First-principles data

We ran rev-vdW-DF2 on a sheet of SnGeSb4Te8 (C2/m) (1 layer) and found that its m_e* is 0.10 m0. We ran DFT (PBEsol) on In6Al3GaP10 (Pm) and found that its m_e* is 0.13 m0. When MgCdHg4S6 (Cm) is calculated with DFT (LDA), the m_e* is 0.06 m0. We ran HISS on Al5P3As2 (Cm) (remark: doubtful) and found that its m_e* is 0.31 m0. We ran DFT (r2SCAN) on Ga6P5Sb (Cm) (remark: doubtful) and found that its m_e* is 0.27 m0. We ran DFT (r2SCAN) on MgMoO4 (P4/nbm) and found that its m_e* is 1.38 m0. When Rb2ZrCl4Br2 (I4/m) is calculated with DFT (r2SCAN) (remark: doubtful), the m_e* is 2.10 m0. We ran DFT (LDA) on an ultrathin sheet of ordered GaTe0.5S0.5 (C2/m) (2 layers thick) (remark: doubtful: the result may have an error that comes from the set-up or the analysis) and found that its m_e* is 0.20 m0. When AgZnGaTe3 (Cm) is calculated with SCAN (remark: doubtful: the gap is so narrow that the bands may be inverted), the m_e* is 0.05 m0. When an ultrathin sheet of PuBr3-type NdBr3 (1L nanosheet) is calculated with r2SCAN+D3(BJ) (remark: doubtful), the m_e* is 3.59 m0. We ran r2SCAN+D3(BJ) on La2Bi2O4I3Br (I4mm) and found that its m_e* is 0.28 m0. We ran DFT (r2SCAN) on Ag2TeS2Se (Cmc2_1) and found that its m_e* is 1.10 m0. We ran MS1 on MgBeCd2Te4 (Cm) and found that its m_e* is 0.13 m0. We ran sX-LDA on Mg2AlIn3Te8 (C2) and found that its m_e* is 0.16 m0. When Hf4IrRh3As4 (P-43m) is calculated with DFT (LDA), the m_e* is 0.12 m0. We ran DFT (PBEsol) on BiSeI (Pnma) and found that its m_e* is 0.25 m0. When Sr5PbTe6 (P-31m) is calculated with hybrid DFT (HSE06), the m_e* is 0.81 m0. When an ultrathin sheet of Hf3Zr2S4Se6 (Cm) (2 layers thick) is calculated with r2SCAN+D3(BJ)+SOC (remark: doubtful), the m_e* is 0.41 m0. When BaSrPbF6 (Imm2) is calculated with GLLB-SC, the m_e* is 1.08 m0. We ran r2SCAN+D3(BJ) on an ultrathin sheet of PdSe6I2 (P-1) (4 layers thick) and found that its m_e* is 2.63 m0. We ran PBEsol+D3 on K3AgAu2As2 (C2/m) and found that its m_e* is 0.16 m0. We ran DFT (LDA) on CaAlSiN3 (P2_1) and found that its m_e* is 1.11 m0. We ran rVV10 on an ultrathin sheet of KSnFBr2 (P2_1/m) (2 layers thick) and found that its m_e* is 0.50 m0. When RhTeBr (C2/m) is calculated with DFT (LDA) (remark: doubtful), the m_e* is 0.40 m0.